RPBE on r2SCAN geometries run on NbAl3 (I4/mmm), Mn migration by the vacancy mechanism, on Al's site, paired with a vacancy of Al (remark: not checked against measurements) finished: solute–vacancy binding energy (positive = attractive) = -0.08 eV
PBEsol on r2SCAN geometries run on trinickel silicide (Pm-3m), vacancy-mediated migration of Ge, starting from Ge on Ni's site and a vacancy of Ni, whose lowest pair has Ge moved to Si's site (remark: not checked against measurements; the host rearranges differently round the pair and the lone vacancy) finished: solute–vacancy binding energy (positive = attractive) = 0.32 eV